First-principles data

When tetragonal CsGeN (space group P4/nmm) is calculated with r2SCAN+SOC, the calculated smallest direct gap is 2.856 eV. When rhombohedral InSr₈N₄ (space group R3̄m) is calculated with r²SCAN, the formation enthalpy is -0.6 eV atom⁻¹. When tetragonal Ni₂PdCu₅ (space group I4/mmm) is calculated with PBEsol, the formation enthalpy is 0.0 eV atom⁻¹. When monoclinic CuNi₂Se₆ (space group C2/m) is calculated with PBEsol, the a-axis lattice constant is 11.10 Å, the lattice parameter b is 3.567 Å, the cell parameter along the c axis is 7.922 Å, the theoretical density is 6.947 g/cc, the mean nearest-neighbour distance is 2.384 Å and the interaxial angle β in the conventional cell is 93.56 deg. We ran r²SCAN on orthorhombic Cu₂SrSiTe₄ (space group I222) and found that its formation enthalpy is -0.5 eV atom⁻¹. When tetragonal PbSnBeMgP₄ (space group I4̄) is calculated with evGW0@r2SCAN, the calculated VBM–CBM gap is 1.2 eV. We ran HSE06+D3(BJ) on trigonal TiZrSe₂Te₂ (space group P3m1) (at 3 GPa) and found that its mean density of states in a window of roughly ±0.2 eV centred on EF is 0.167 states/eV per atom. We ran HSE06 on tetragonal MoZr₂Mg (space group P4/mmm) and found that its mean density of states in a window of roughly ±0.2 eV centred on EF is 0.688 states/eV per atom and its average Fermi velocity is 4.356 10⁵ m/s. We ran PBEsol on tetragonal Ni₂MnAs (space group P4/mmm) (-2.4% biaxial strain in the (001) plane) and found that its mean atomic volume is 11 Å3/atom. When ZrPt2Se4Te2 (space group Cm) is calculated with HSE06+D3(BJ), the calculated smallest direct gap is 0.679 eV. We ran PET-OMAD-S (machine-learned potential) on HfRh5 (space group Cmmm) (-1% biaxial strain in the (001) plane) and found that its strain energy is 3.346 meV atom⁻¹ and its average in-plane normal stress (+ tensile, − compressive) is -3.784 GPa. We ran HSE06 on CrIBr2 (space group C2) (spins alternating (001) planes) and found that its magnetic moment per atom is 0.0 μ_B/atom. We ran SG4 on tetragonal In₃NaAs₂Se₂ (space group P4̄m2) (remark: doubtful: the gap is so narrow that the bands may be inverted) and found that its effective mass of electrons is 0.05 mₑ. When trigonal Mo₂VSn₂Se₁₀ (space group P3̄m1) (on the lattice of Sn2VMo2S10) is calculated with HSE06, the mean density of states in a window of roughly ±0.4 eV centred on EF is 0.230 states/eV per atom, the spin polarization near the Fermi level is 24.55 % and the largest on-site spin moment is 1.734 μ_B. When MgCdSc3Ag (space group I4/mmm) (-2% biaxial strain in the (110) plane) is calculated with TM, the mean density of states in a window of roughly ±0.4 eV centred on EF is 0.968 states/eV per atom. When tetragonal In₂Cu₂Rh₄BC (space group I4/mmm) (+6.75% shear strain between [110] and [001]) is calculated with CHGNet 0.3.0 (machine-learned potential), the strain energy is 2.632 meV atom⁻¹ and the shear component of the stress tensor is 0.970 GPa. We ran HSE06 on monoclinic InCs₂Sb (space group P2₁/m) (+0.5% uniaxial strain along [010]) and found that its calculated VBM–CBM gap is 0.8 eV. When Na2Hg2CaBi2 (space group R-3m) (-1% biaxial strain in the (0001) plane) is calculated with r2SCAN+SOC, the mean density of states in a window of roughly ±0.2 eV centred on EF is 0.334 states/eV per atom. We ran PBEsol on VIr4Fe3 (space group I4/mmm) (remark: not the ground state; doubtful: it relaxed to a cell whose proportions differ from the given one's by over 8%) and found that its formation enthalpy is -0.2 eV atom⁻¹. We ran r²SCAN on monoclinic Ni₂Ru₃Mo₅ (space group Cm) (at 10 GPa) and found that its a-axis lattice constant is 9.892 Å, its lattice parameter b is 2.673 Å, its cell parameter along the c axis is 10.25 Å, its theoretical density is 11.06 g/cc, its mean nearest-neighbour distance is 2.559 Å and its shortest Ni–X distance (X in the first shell) is 2.489 Å. When rhombohedral RuCo (space group R3̄m) (at 9 GPa) is calculated with PBEsol+DMFT, the largest long-lived d-shell local moment in the paramagnetic state is 0.413 μ_B, the highest instantaneous on-site magnetic moment of the d electrons is 1.559 μ_B and the quasiparticle mass renormalization is 1.537. We ran PET-OMat-S (machine-learned potential) on tetragonal Co₈V₃Ti (space group P4̄m2) and found that its mean atomic volume is 12 Å3/atom. We ran B3PW91 on cubic Ti₂PbGeO₆ (space group Fm3̄m) (at 8 GPa) and found that its calculated smallest direct gap is 3.471 eV. When UAu2Ge2 (space group I4/mmm) is calculated with PBEsol (remark: not the ground state), the theoretical density is 13.51 g/cc, the mean nearest-neighbour distance is 2.635 Å, the a-axis lattice constant is 4.171 Å, the cell parameter along the c axis is 10.98 Å and the average of the 4 shortest interatomic distances from the Au site is 2.597 Å. When rhombohedral YCaB₂S₆ (space group R3̄) is calculated with OFR2, the calculated VBM–CBM gap is 0.0 eV. We ran PBEsol on FeCo (space group R-3m) and found that its orbital moment of the most magnetic element is 0.064 μ_B. When orthorhombic ZnCaBaP₂ (space group Cmc2₁) is calculated with SG4, the formation enthalpy is -1.0 eV atom⁻¹. We ran r²SCAN on orthorhombic NbTaLa₂O₈ (space group Pnc2) (at 12 GPa) and found that its mean atomic volume is 13 Å3/atom. When trigonal TaMoTiC₃ (space group P3m1) (-1% uniaxial strain along [0001]) is calculated with PBEsol, the mean density of states in a window of roughly ±0.2 eV centred on EF is 0.392 states/eV per atom, the strain energy is 1.442 meV atom⁻¹ and the uniaxial stress (tension positive) is -4.239 GPa. When tetragonal ZrNb₄C₄ (space group I4/m) is calculated with PBEsol, the mean atomic volume is 13 Å3/atom. When cubic HgKH₃ (space group Pm3̄m) is calculated with r²SCAN, the mean density of states in a window of roughly ±0.2 eV centred on EF is 0.112 states/eV per atom. When tetragonal MgCa₄Sr (space group P4/mmm) is calculated with LDA, the calculated VBM–CBM gap is 0.0 eV.